Pt2S2SeTe in Pm
functional: rVV10
lowest optical phonon frequency at Γ (imaginary shown as negative): 93.27 1/cm

Fe2Co in I4/mmm, at 12 GPa
functional: DFT (PBEsol)
lowest optical phonon frequency at Γ (imaginary shown as negative): 267.2 1/cm

CaScLi2Ga2 in P-3m1, +4.5% biaxial strain in the (0001) plane, other dimensions held
functional: PET-OMat-S (machine-learned potential)
lowest optical phonon frequency at Γ (imaginary shown as negative): 65.47 1/cm

ZrRu2Sn in Fm-3m, -0.5% biaxial strain in the (001) plane
functional: HSE06 hybrid DFT
lowest optical phonon frequency at Γ (imaginary shown as negative): 190.8 1/cm

Cd4HgS2Se3 in R3m
functional: DFT (PBEsol)
lowest optical phonon frequency at Γ (imaginary shown as negative): 20.12 1/cm

Fr4Na4Te3Se in I4mm, +2% uniaxial strain along [110]
functional: HSE06 hybrid DFT
lowest optical phonon frequency at Γ (imaginary shown as negative): 26.34 1/cm

Ti7Ge in Pm-3
functional: r2SCAN meta-GGA
lowest optical phonon frequency at Γ (imaginary shown as negative): 92.27 1/cm

Mg2ZnN2 in I4/mmm, at 8 GPa
functional: DFT (PBEsol)
lowest optical phonon frequency at Γ (imaginary shown as negative): 159.1 1/cm
lattice thermal conductivity at 300 K, averaged over x, y and z: 26.34 W/(m·K)
lattice thermal conductivity perpendicular to the c axis at 300 K: 25.76 W/(m·K)
lattice thermal conductivity κ_L along c at 300 K: 27.51 W/(m·K)
directionally averaged lattice thermal conductivity at 300 K without isotope scattering: 28.52 W/(m·K)

ScRuNiGa in F-43m, on the lattice of ScRuNiAl
functional: DFT (PBEsol)
lowest optical phonon frequency at Γ (imaginary shown as negative): 184.7 1/cm

hcp Al, +1.6% uniaxial strain along [0001]
functional: HSE06 hybrid DFT
lowest optical phonon frequency at Γ (imaginary shown as negative): 133.6 1/cm

Y2RhSi in Amm2
functional: HSE06 hybrid DFT
lowest optical phonon frequency at Γ (imaginary shown as negative): 97.53 1/cm

MgCeSn in I4/mmm, +3% biaxial strain in the (100) plane
functional: DFT (PBEsol)
lowest optical phonon frequency at Γ (imaginary shown as negative): 57.34 1/cm